{"compound": "a free-standing (111) film of 10 cation layers cut from polar orthorhombic (Pca21) Hf0.5Zr0.5O2", "system": "polar axis c, Hf and Zr in alternate planes, with 1 × (OH⁻ added on the positive face and H⁺ added on the negative face) per 45 Å² cell", "method": "r²SCAN+rVV10", "remark": "not checked against measurements; sensitive to the arrangement of H; the k-mesh can miss a band edge", "IP of the P+ surface [eV]": 6.57, "ionization energy of the negative polar surface [eV]": 5.63, "EA (positive polar face) [eV]": 2.83, "electron affinity χ of the negatively poled surface [eV]": 1.89, "calculated bandgap (counting any surface states) [eV]": 3.7}
{"compound": "substrate-free HfO2 film with a thickness of 12 cation layers, cut parallel to the (011) plane of the polar Pca21 crystal", "system": "polar axis: c, adsorbates: none", "method": "r²SCAN+rVV10", "remark": "the same calculation in HSE06 missed its lab check; it may have no barrier to the lower form; only metastable; the k-mesh can miss a band edge", "IE from the bulk valence band edge (P⁺ face) [eV]": 4.68}